Calculated properties

| crystal | space group | system | theory | remark | calculated Eg (direct) [eV] |
|---|---|---|---|---|---|
| Ba2SnPbO6 | I4/m, tetragonal | (100) slab, 5.9-Å-thick slab | PBE0@PBE | doubtful: differences from other cells or methods may come from unequal k-meshes, smearings or other settings | 3.321 |